First-principles data

Formula & Space group & Theory & Remark & ΔHf [eV atom⁻¹] \\
\hline
ScNi2Sb & P63/mmc & r²SCAN & - & -0.61 \\
RhAg2F8 & C2/m & AM05 & doubtful: it includes the strain energy of another functional's geometry & -1.25 \\
NbNi2Al3 & P4/mmm & PBEsol & - & -0.57 \\
HfTi3CN2 & P1 & PET-OMAD-S (machine-learned potential) & - & -1.42 \\